Computed values

PBE+D3(BJ) run on ordered Sn0.5Ge0.5O2 in P-42_1m, tetragonal, (001) facet, 6.1 Å thin film finished: ionization potential = 7.81 eV
r2SCAN run on boron nitride in Fmm2, orthorhombic, freestanding sheet, 2-layer finished: ionization potential = 5.98 eV
HSE06@PBE run on LaY2LuO6 in P3m1, trigonal, (11-20) facet, 3.7 Å thin film finished: ionization potential = 5.79 eV
HSE06 run on aluminium nitride, (10-10) facet, 8.1 Å thin film finished: ionization potential = 6.48 eV [measured: AlN (P63mc): ionisation energy = 9.5 eV (air-exposed epitaxial film, unchanged after sputter and anneal, synchrotron ARUPS)]
PBE run on Cd2ZnSTe2 in Cm, monoclinic, (010) facet, 4.4 Å thin film finished: ionization potential = 5.60 eV
rSCAN run on sodium yttrium sulfide in R-3m, rhombohedral, (11-20) facet, 5.9 Å thin film finished: ionization potential = 4.77 eV
PBEsol run on ordered Sn0.5Si0.5O2, film, in (010) orientation,, film thickness ca. 9 Å, Miller indices {100} in the underlying tetragonal lattice, S substitution at the outermost O positions finished: ionization potential = 5.51 eV
PBE+D3(BJ) run on VSeTe in P-3m1, trigonal, freestanding sheet, 1L (remark: doubtful) finished: ionization potential = 5.37 eV
HSE06@PBE run on silver tetrachloroaluminate in C2/m, monoclinic, freestanding sheet, 1L finished: ionization potential = 7.57 eV
PBEsol run on ditantalum pentoxide in Pmmn, orthorhombic, (010) facet, 6.5 Å thin film finished: ionization potential = 5.64 eV
HSE06@PBE run on ordered Ge0.5Si0.5O2 in C222_1, orthorhombic, (110) facet, 10.0 Å thin film finished: ionization potential = 9.41 eV
RPBE run on cubic cesium hexabromostannate(IV), (111) facet, 12.5 Å thin film finished: ionization potential = 6.05 eV